DFT results

Calculations on RbNaCdCl4 (space group P21/m) with r2SCAN+rVV10 yield a 4p-projected electron count per Rb site in the occupied bands of 6.0, a centroid of the occupied Rb 4p PDOS (E_VBM = 0) of -8.67 eV, a 4d-projected electron count per Cd site in the occupied bands of 10, a centroid of the occupied Cd 4d PDOS (E_VBM = 0) of -6.55 eV, a 3p-projected electron count per Cl site in the occupied bands of 5.7 and a centroid of the occupied Cl 3p PDOS (E_VBM = 0) of -1.12 eV. With r2SCAN meta-GGA, we obtain for HfZrTiNiPd3As4 (space group Pm) a 3d-projected electron count per Ni site in the occupied bands of 8.9, an occupied Ni 3d band center relative to the Fermi level of -2.11 eV, a 4d-projected electron count per Pd site in the occupied bands of 9.2, an occupied Pd 4d band center relative to the Fermi level of -3.75 eV, a 4s-projected electron count per As site in the occupied bands of 1.6 and an occupied As 4s band center relative to the Fermi level of -12.09 eV. Calculations on La2PdZn4Ga3 (space group P-4m2) with r2SCAN meta-GGA yield a 3d-projected electron count per Zn site in the occupied bands of 9.9, an occupied Zn 3d band center relative to the Fermi level of -7.45 eV, a 4s-projected electron count per Ga site in the occupied bands of 1.4, an occupied Ga 4s band center relative to the Fermi level of -6.49 eV, a 4p-projected electron count per Ga site in the occupied bands of 2.9 and an occupied Ga 4p band center relative to the Fermi level of -2.42 eV. With r2SCAN+rVV10, we obtain for Sr4SbAs2 (space group I-42d) a 4p-projected electron count per As site in the occupied bands of 4.8 and an occupied As 4p band center relative to the Fermi level of -0.93 eV. With r2SCAN meta-GGA, we obtain for ZnMnN (space group Cm) a 3d-projected electron count per Zn site in the occupied bands of 9.9, an occupied Zn 3d band center relative to the Fermi level of -7.43 eV, a 3d-projected electron count per Mn site in the occupied bands of 5.5, an occupied Mn 3d band center relative to the Fermi level of -3.10 eV, a 2p-projected electron count per N site in the occupied bands of 4.3 and an occupied N 2p band center relative to the Fermi level of -4.54 eV. With r2SCAN+rVV10, we obtain for Ag2MgSnTe4 (space group I-4) a 4d-projected electron count per Ag site in the occupied bands of 9.9, a centroid of the occupied Ag 4d PDOS (E_VBM = 0) of -3.77 eV, a 5s-projected electron count per Sn site in the occupied bands of 1.4, a centroid of the occupied Sn 5s PDOS (E_VBM = 0) of -8.13 eV, a 5p-projected electron count per Sn site in the occupied bands of 2.2 and a 5s-projected electron count per Te site in the occupied bands of 1.8. With r2SCAN meta-GGA, we obtain for Al2GeO5 (space group Cmcm) a 3p-projected electron count per Al site in the occupied bands of 0.7, a centroid of the occupied Al 3p PDOS (E_VBM = 0) of -3.54 eV, a 4s-projected electron count per Ge site in the occupied bands of 0.6, a centroid of the occupied Ge 4s PDOS (E_VBM = 0) of -7.54 eV, a 4p-projected electron count per Ge site in the occupied bands of 1.0 and a centroid of the occupied Ge 4p PDOS (E_VBM = 0) of -4.41 eV. Calculations on FrNp2O6 (space group P-1) with r2SCAN+U yield a 6d-projected electron count per Np site in the occupied bands of 1.6, a centroid of the occupied Np 6d PDOS (E_VBM = 0) of -3.90 eV, a 5f-projected electron count per Np site in the occupied bands of 3.6, a centroid of the occupied Np 5f PDOS (E_VBM = 0) of -1.77 eV, a 2p-projected electron count per O site in the occupied bands of 4.5 and a centroid of the occupied O 2p PDOS (E_VBM = 0) of -2.93 eV. Calculations on Mg17Zn11Si (space group Cm) with r2SCAN meta-GGA yield a 3d-projected electron count per Zn site in the occupied bands of 10, an occupied Zn 3d band center relative to the Fermi level of -7.66 eV, a 3p-projected electron count per Si site in the occupied bands of 4.2 and an occupied Si 3p band center relative to the Fermi level of -3.33 eV. With r2SCAN meta-GGA, we obtain for LiMg3Ag (space group Cmcm) a 4d-projected electron count per Ag site in the occupied bands of 9.9 and an occupied Ag 4d band center relative to the Fermi level of -5.32 eV. Calculations on Y2Ni3RhGe4 (space group P-4m2) with r2SCAN meta-GGA yield a 4s-projected electron count per Ge site in the occupied bands of 1.4, an occupied Ge 4s band center relative to the Fermi level of -9.35 eV, a 4p-projected electron count per Ge site in the occupied bands of 3.0 and an occupied Ge 4p band center relative to the Fermi level of -3.69 eV. Calculations on V4RuRh3 (space group Pmc2_1) with r2SCAN meta-GGA yield a 3d-projected electron count per V site in the occupied bands of 3.8, an occupied V 3d band center relative to the Fermi level of -2.38 eV, a 4d-projected electron count per Ru site in the occupied bands of 7.3, an occupied Ru 4d band center relative to the Fermi level of -3.05 eV, a 4d-projected electron count per Rh site in the occupied bands of 8.2 and an occupied Rh 4d band center relative to the Fermi level of -3.51 eV. With r2SCAN meta-GGA, we obtain for PdAu2Sn4 (space group R-3m) a 4d-projected electron count per Pd site in the occupied bands of 9.3, an occupied Pd 4d band center relative to the Fermi level of -3.33 eV, a 5d-projected electron count per Au site in the occupied bands of 9.6, an occupied Au 5d band center relative to the Fermi level of -5.38 eV, a 5s-projected electron count per Sn site in the occupied bands of 1.6 and an occupied Sn 5s band center relative to the Fermi level of -7.16 eV. Calculations on Y3InN (space group Pm-3m) with r2SCAN meta-GGA yield a 4d-projected electron count per Y site in the occupied bands of 1.9, an occupied Y 4d band center relative to the Fermi level of -2.36 eV, a 5s-projected electron count per In site in the occupied bands of 1.1, an occupied In 5s band center relative to the Fermi level of -6.07 eV, a 5p-projected electron count per In site in the occupied bands of 2.6 and an occupied In 5p band center relative to the Fermi level of -1.89 eV. Calculations on U2NpO6 (space group P-3m1) with r2SCAN+U yield a 6d-projected electron count per U site in the occupied bands of 1.4, a centroid of the occupied U 6d PDOS (E_VBM = 0) of -5.31 eV, a 5f-projected electron count per U site in the occupied bands of 2.7, a centroid of the occupied U 5f PDOS (E_VBM = 0) of -1.39 eV, a 6d-projected electron count per Np site in the occupied bands of 1.3 and a centroid of the occupied Np 6d PDOS (E_VBM = 0) of -5.18 eV. Calculations on C18H18O (space group P2_1) with r2SCAN+rVV10 yield a 2p-projected electron count per C site in the occupied bands of 2.9, a centroid of the occupied C 2p PDOS (E_VBM = 0) of -4.70 eV, a 1s-projected electron count per H site in the occupied bands of 0.7, a centroid of the occupied H 1s PDOS (E_VBM = 0) of -5.47 eV, a 2p-projected electron count per O site in the occupied bands of 4.6 and a centroid of the occupied O 2p PDOS (E_VBM = 0) of -3.60 eV. Calculations on AgGa5Bi (space group P4/mmm) with r2SCAN meta-GGA yield a 4d-projected electron count per Ag site in the occupied bands of 9.7, an occupied Ag 4d band center relative to the Fermi level of -5.44 eV, a 4s-projected electron count per Ga site in the occupied bands of 1.3, an occupied Ga 4s band center relative to the Fermi level of -5.54 eV, a 4p-projected electron count per Ga site in the occupied bands of 1.9 and an occupied Ga 4p band center relative to the Fermi level of -4.08 eV. With r2SCAN+U, we obtain for NiGeO3 (space group Pmma) a 3d-projected electron count per Ni site in the occupied bands of 8.2, a centroid of the occupied Ni 3d PDOS (E_VBM = 0) of -3.04 eV, a 4s-projected electron count per Ge site in the occupied bands of 0.6, a centroid of the occupied Ge 4s PDOS (E_VBM = 0) of -8.49 eV, a 4p-projected electron count per Ge site in the occupied bands of 1.0 and a centroid of the occupied Ge 4p PDOS (E_VBM = 0) of -5.49 eV. With r2SCAN+rVV10, we obtain for La6Co2Rh (space group P-31m) a 5d-projected electron count per La site in the occupied bands of 2.2, an occupied La 5d band center relative to the Fermi level of -1.67 eV, a 4f-projected electron count per La site in the occupied bands of 0.2, an occupied La 4f band center relative to the Fermi level of -1.63 eV, a 3d-projected electron count per Co site in the occupied bands of 8.0 and an occupied Co 3d band center relative to the Fermi level of -1.66 eV. With r2SCAN meta-GGA, we obtain for K2NaPbF6 (space group P2_1/c) a 2p-projected electron count per F site in the occupied bands of 5.7 and a centroid of the occupied F 2p PDOS (E_VBM = 0) of -3.59 eV. With r2SCAN+U, we obtain for Ag3CrF7 (space group Cm) a 4d-projected electron count per Ag site in the occupied bands of 9.7, an occupied Ag 4d band center relative to the Fermi level of -1.73 eV, a 3d-projected electron count per Cr site in the occupied bands of 3.8, an occupied Cr 3d band center relative to the Fermi level of -2.60 eV, a 2p-projected electron count per F site in the occupied bands of 5.6 and an occupied F 2p band center relative to the Fermi level of -4.24 eV. With r2SCAN+rVV10, we obtain for Ca2PbSnCl8 (space group P2/m) a 6s-projected electron count per Pb site in the occupied bands of 2.0, a centroid of the occupied Pb 6s PDOS (E_VBM = 0) of -6.41 eV, a 6p-projected electron count per Pb site in the occupied bands of 1.2, a 5s-projected electron count per Sn site in the occupied bands of 2.0, a centroid of the occupied Sn 5s PDOS (E_VBM = 0) of -4.35 eV and a 5p-projected electron count per Sn site in the occupied bands of 1.3. Calculations on La2Rh3Ga5 (space group Ibam) with r2SCAN meta-GGA yield a 4s-projected electron count per Ga site in the occupied bands of 1.1, an occupied Ga 4s band center relative to the Fermi level of -6.47 eV, a 4p-projected electron count per Ga site in the occupied bands of 2.1 and an occupied Ga 4p band center relative to the Fermi level of -2.93 eV. With r2SCAN+rVV10, we obtain for C8H6N2O3S (space group P2_12_12_1) a 2p-projected electron count per N site in the occupied bands of 2.7, a centroid of the occupied N 2p PDOS (E_VBM = 0) of -4.50 eV, a 3p-projected electron count per S site in the occupied bands of 2.7 and a centroid of the occupied S 3p PDOS (E_VBM = 0) of -4.73 eV.